Simulation summary

When Ca-site Y in Sr$_2$CaAu in Cmcm (1 in every 6 substituted) is calculated with vdW-DF-cx, the ΔE$_{sub}$ is 0.44 eV. We ran SCAN+rVV10 on Ir-site Cd (site 2 of 2) in TaIr in Pmma (1 in every 12 substituted) (remark: doubtful: it includes the strain energy of another functional's geometry) and found that its ΔE$_{sub}$ is 2.57 eV. We ran DFT-LDA on In-site Sn in Zr$_2$InC in R$\bar{3}$m (1 in every 7 substituted) (remark: doubtful: it includes the strain energy of another functional's geometry) and found that its ΔE$_{sub}$ is -0.48 eV. When Se-site Te in Rh$_2$AgSe$_4$ in I4$_1$/amd (1 in every 16 substituted) is calculated with PET-OMat-S (machine-learned potential), the ΔE$_{sub}$ is 0.13 eV. When In-site Sn (site 2 of 6) in ordered In$_{0.75}$Al$_{0.25}$P$_{0.875}$Sb$_{0.125}$ in R3m (1 in every 18 substituted) is calculated with DFT (r2SCAN), the ΔE$_{sub}$ is 1.63 eV. We ran r²SCAN+rVV10 on Cr_V in trigonal WVS4 in P-3m1 (1 out of 6) and found that its ΔE$_{sub}$ is 1.10 eV. When Cd substituting for In (site 1 of 2) in In4GaAlAs6 in C222 (1 in 8) is calculated with MS-PBEl (remark: doubtful: it includes the strain energy of another functional's geometry), the ΔE$_{sub}$ is 0.81 eV. When I-site Se in CaMn$_2$I$_6$ in P$\bar{3}$1m (1 in every 18 substituted) is calculated with vdW-DF-C09 (remark: doubtful: it includes the strain energy of another functional's geometry), the ΔE$_{sub}$ is 1.40 eV. When Br_Te in monoclinic Cd3SSeTe in Cc (1 out of 6) is calculated with hybrid DFT (HSE06) (remark: doubtful: it includes the strain energy of another functional's geometry), the ΔE$_{sub}$ is 0.56 eV. We ran hybrid DFT (HSE06) on Ge-site Sn in MnGaGe in P4/nmm (1 in every 8 substituted) and found that its ΔE$_{sub}$ is 0.21 eV. We ran r²SCAN+rVV10 on Co-site Rh (11-fold site) in CaCo$_6$As$_4$ in P$\bar{6}$m2 (1 in every 18 substituted) and found that its ΔE$_{sub}$ is -0.68 eV. We ran DFT (PBEsol) on Ga substituting for Sn (5-fold site) in Sr2Rh4Sn3Sb in C222 (1 in 9) and found that its ΔE$_{sub}$ is 0.08 eV. When Ge substituting for In (next to 2 P and 2 Te) in AgIn3P2Te2 in P-4m2 (1 in 12) is calculated with hybrid DFT (HSE06) (remark: doubtful: it includes the strain energy of another functional's geometry), the ΔE$_{sub}$ is 1.59 eV. When Ir substituting for Pt in fluorite-type PtSn2 in Fm-3m (1 in 8) is calculated with hybrid DFT (HSE06) (remark: doubtful: it includes the strain energy of another functional's geometry), the ΔE$_{sub}$ is 0.24 eV. When Ge-site As in BaAu$_3$Ge in C2/m (1 in every 6 substituted) is calculated with hybrid DFT (HSE06), the ΔE$_{sub}$ is 0.04 eV. We ran DFT (PBEsol) on Ca-site Ti in Ca$_2$MgCu$_4$Si$_3$ in C222 (1 in every 6 substituted) and found that its ΔE$_{sub}$ is 0.98 eV. We ran MS1 on Nb substituting for Al in delafossite AgAlO2 in R-3m (1 in 13) (remark: doubtful: it includes the strain energy of another functional's geometry) and found that its ΔE$_{sub}$ is 3.45 eV. When Re-site Co in ReSTe in I$\bar{4}$m2 (1 in every 8 substituted) is calculated with PET-OMat-S+D3(BJ) (machine-learned potential), the ΔE$_{sub}$ is 1.28 eV. When Sn-site In (site 7 of 8) in ordered Sn$_{0.5}$Ge$_{0.1875}$Si$_{0.3125}$ in Pm (1 in every 16 substituted) is calculated with DFT (PBEsol), the ΔE$_{sub}$ is 0.14 eV. When Mg-site Li in Mg$_2$RuH$_4$ in Cmcm (1 in every 16 substituted) is calculated with DFT (PBEsol), the ΔE$_{sub}$ is 0.90 eV. We ran PET-OMat-S (machine-learned potential) on Ge-site Si (4-fold site) in Ca$_2$Cu$_4$PtGe$_3$ in C222 (1 in every 9 substituted) and found that its ΔE$_{sub}$ is -0.08 eV. When Au-site Ni (next to 10 Ag and 2 Au) in Au$_3$Ag$_7$ in P$\bar{1}$ (1 in every 9 substituted) is calculated with GAM (remark: doubtful: it includes the strain energy of another functional's geometry), the ΔE$_{sub}$ is 0.87 eV. We ran GAM on Al-site Bi (next to 3 C) in Al$_6$C$_3$N$_2$ in R$\bar{3}$m (1 in every 18 substituted) (remark: doubtful: it includes the strain energy of another functional's geometry) and found that its ΔE$_{sub}$ is 5.17 eV. We ran hybrid DFT (HSE06) on Pt-site Ni in Ir$_2$Pt in I4/mmm (1 in every 9 substituted) (remark: doubtful: it includes the strain energy of another functional's geometry) and found that its ΔE$_{sub}$ is -0.48 eV. We ran r²SCAN+rVV10 on C-site Si (next to 3 Ni and 6 Ti) in TiNiC in P$\bar{6}$2m (1 in every 9 substituted) (remark: doubtful: it includes the strain energy of another functional's geometry) and found that its ΔE$_{sub}$ is 0.45 eV. We ran DFT (r2SCAN) on K-site Rb in KIO$_3$ in R3c (1 in every 6 substituted) and found that its ΔE$_{sub}$ is -0.05 eV. We ran PET-OMat-S (machine-learned potential) on Ag-site Pd (8-fold site) in SrAg$_4$Zn in P$\bar{6}$m2 (1 in every 24 substituted) and found that its ΔE$_{sub}$ is -0.53 eV. When Cd-site Ga in wurtz-stannite Ag$_2$CdSiS$_4$ (1 in every 4 substituted) is calculated with PET-OMat-S (machine-learned potential), the ΔE$_{sub}$ is 0.63 eV. When Si-site Sn (site 5 of 7) in Si$_{11}$C in Pmm2 (1 in every 44 substituted) is calculated with vdW-DF-cx (remark: doubtful: it includes the strain energy of another functional's geometry), the ΔE$_{sub}$ is 0.88 eV. When P substituting for Ge (site 8 of 11) in Ge11Si5 in Cm (1 in 33) is calculated with DFT (r2SCAN) (remark: doubtful), the ΔE$_{sub}$ is 0.58 eV. When In-site Ga in ScPtIn$_2$ in Cmcm (1 in every 16 substituted) is calculated with hybrid DFT (HSE06), the ΔE$_{sub}$ is -0.26 eV. When F-site Cl (site 1 of 2) in Cd$_4$OF$_6$ in P4$_2$/nmc (1 in every 24 substituted) is calculated with SevenNet-0 (machine-learned potential), the ΔE$_{sub}$ is 2.22 eV.